Q: What does DFT (r2SCAN) give for wurtzite Al0.67Sc0.33N with Ga on 16.7% of the cation sites (stress-free, one quasi-random Al24Sc16Ga8N48 cell, single domain) (remark: not checked against measurements)?
A: The elastic constant C11 is 305 GPa, the elastic constant C12 is 146 GPa, the elastic constant C13 is 128 GPa, the elastic constant C33 is 220 GPa and the elastic constant C44 is 96 GPa.

Q: What does r2SCAN+rVV10 give for the removal of one surface atom as SiHF(g) on Si0.5Ge0.5(100)-(2×1), with one H on each dimer atom, after adsorbing 0.8 HF per nm² (1.23 nm² cell) (remark: not checked against measurements; a rebuilt layer, which a real surface needn't reach; an upper bound; one random arrangement of the alloy)?
A: The minimum removal energy over the sites sampled, any ligands coming from the surface is 4.42 eV.

Q: What does detailed balance with unit sticking on optB88-vdW//rev-vdW-DF2 give for SiI3OCH(CH2N(CH3)2)(CH3) on NiSi(111) with mixed Ni–Si termination (remark: the same calculation in rev-vdW-DF2 missed its lab check on binding energies)?
A: The log10 of the thermal desorption rate constant k_des in s⁻¹ at 200 °C is 0.5, the log10 of the thermal desorption rate constant k_des in s⁻¹ at 300 °C is 3.8 and the log10 of the thermal desorption rate constant k_des in s⁻¹ at 400 °C is 6.1.

Task: estimate the B3LYP-D4/C-PCM result for the second transition state in the aqueous cleavage of the Si-N bond of Si(NH2)3-NHCH3 (a cluster model of SiCN) by H3PO4 (3 further explicit waters, etchant at 1 mol/L, associative path; at this point: H transfer).
Answer: r(Si–N_leaving) 1.936 Å and abs(ν_imag) 1104 cm⁻¹

Task: estimate the ωB97M-V//r2SCAN+rVV10 result for the reaction Zn* + 2 F* + NH3(g) → Zn vacancy + ZnF2(NH3)(g) at a top Zn atom (originally bonded to 5 F) on (110) surface of ZnF2 (1.65 nm^2 surface supercell) (remark: not checked against measurements).
Answer: energy of the overall reaction per atom removed 2.92 eV

Q: What does transition-state theory on r2SCAN+rVV10 give for the reaction [C2H3O2]* + WCl5 → Cl* + [C2H3O2]WCl4* at a full inhibitor layer of acetic acid (bound by AcOH → C2H3O2* + ½ H2; 5.6 per nm²) on TiN (100), bare (1.78 nm² surface unit cell, gas-phase pressure of 10 Pa) (remark: not checked against measurements; an unconfirmed saddle; each molecule is taken to wait as the bound ion; the adsorbed precursor is ionized, so this holds only at about one per cell; with estimated vibrations)?
A: The Arrhenius activation energy E_a with the adsorbed state as initial state, T = 400 °C is 0.74 eV, the log10(A / s⁻¹) for the reaction from the adsorbed state at 400 °C is 10.6, the lg(k/s⁻¹) for the reaction starting from the adsorbed state, 400 °C is 5.1 and the log₁₀ of the forward reaction rate per surface site (s⁻¹) at 400 °C, back reaction ignored is 1.8.

Task: estimate the LAK on r2SCAN geometries result for an O atom (neighbours In at 2.11 Å (which has 4 O), Zn at 2.12 Å (5 O), In at 2.16 Å (6 O), Zn at 2.19 Å (4 O); 2.54 Å from the defect) at an O vacancy (charge +1; the missing O was bonded to 3 In; nearest metals In at 1.9 Å, In at 2.2 Å, In at 2.9 Å, Zn at 3.1 Å and Zn at 3.2 Å) in a-InZnO (In:Zn = 1:5) (remark: not checked against measurements; a learned potential made the glass; it may ionize in a larger cell; this form is never the stable one in HSE06).
Answer: ¹⁷O isotropic hfcc -54.5 MHz, oxygen-17 principal hyperfine parameter A of smallest magnitude -42.8 MHz, principal value of A(¹⁷O) with the second-largest magnitude -43.7 MHz and ¹⁷O hyperfine tensor eigenvalue of greatest magnitude -76.9 MHz

Q: What does PBE0-D3(BJ) give for the gas-phase reaction W(OiPr)6 + NH3 → W(NH2)(OiPr)5 + iPrOH (remark: not checked against measurements; the barrier from the reactants' complex may be much higher)?
A: The one-step enthalpic barrier at 298 K, measured from the isolated reactants is 114.1 kJ mol⁻¹ and the Eyring activation entropy of one step at 298 K and 1 bar, with separated reactants as reference is -165 J/(mol K).

Q: What does DFT (r2SCAN) give for carbon (C) (Fd-3m, cubic) (compressed along the [110] axis, cell otherwise free to relax)?
A: The lateral strain ε_lat parallel to [001] at 12% axial shortening is 1.5 %, the lateral strain ε_lat parallel to [001] at 14% axial shortening is 1.7 %, the lateral strain ε_lat parallel to [001] at 16% axial shortening is 2.0 %, the lateral strain ε_lat parallel to [001] at 18% axial shortening is 2.2 %, the lateral strain ε_lat parallel to [001] at 20% axial shortening is 2.6 % and the lateral strain ε_lat parallel to [001] at 22% axial shortening is 2.7 %.

Task: estimate the PBEsol + Landauer transport result for the bcc W(110) / L10 TiAl(101) junction (listed from the bottom up, matched at 12:6 surface cells, strained by up to 2.4%, close-packed rows parallel) (remark: the same calculation in r2SCAN missed its lab check on sharp joins of pure metals; an idealized interface; its magnetic state is unsure).
Answer: resistance-area product 1.61 fΩ m², mean reflection coefficient for electrons arriving from the bottom W layer 59.5 %, averaged electron reflection probability from the overlying TiAl side 58.0 % and Landauer G/A 0.3658 ×10¹⁵ S/m²

Q: What does r2SCAN+rVV10 give for a single Ru adatom on W(110) with Ta in a quarter of its top layer (remark: the added element's arrangement is assumed)?
A: The closest W separation at the diffusion saddle point (lowest-barrier hop) is 2.31 Å, the adatom height at the transition state of the easiest hop, relative to the clean surface's outermost atom is 1.79 Å, the Bader charge in the transition state (TS) of the easiest hop is -0.62 e and the magnitude of the adatom's Hirshfeld spin moment at the transition state of the lowest-barrier hop is 0.00 μB.

Task: estimate the transition-state theory on PBEsol result for a Mo adatom on Pd(111) (remark: the same calculation in r2SCAN+rVV10 missed its lab check on barriers; functionals disagree on its spin; only a scale, as the barrier is under 3 kT).
Answer: Γ_hop per path in the easiest direction at 250 °C 4.4e+11 s⁻¹ and Γ_hop per path in the easiest direction at 400 °C 7.4e+11 s⁻¹